Task: estimate the PBE0-D3(BJ) result for the gas-phase reaction InMe2(SMe) → InMe2 + SMe.
Answer: interatomic distance from indium to the sulfur atom of the leaving ligand in the reactant 2.401 Å, total bond order to the leaving ligand (Wiberg-Mayer analysis) 1.01, relaxed stretching force constant of the bond being broken 168 N/m, sum of Bader atomic charges over the leaving ligand in the reactant -0.49 e and unrelaxed electronic dissociation energy 318 kJ/mol